{"compound": "C16H14N4S2", "space_group": "Pc", "method": "r2SCAN+rVV10", "⟨V_Bader⟩(C) [Å³]": 9.9, "⟨V_Bader⟩(H) [Å³]": 6.2, "⟨V_Bader⟩(N) [Å³]": 16.6, "⟨V_Bader⟩(S) [Å³]": 25.5}
{"compound": "InTaOI4", "space_group": "C2", "method": "r2SCAN+rVV10", "⟨V_Bader⟩(In) [Å³]": 27.5, "⟨V_Bader⟩(Ta) [Å³]": 12.5, "⟨V_Bader⟩(O) [Å³]": 14.6, "⟨V_Bader⟩(I) [Å³]": 41.4}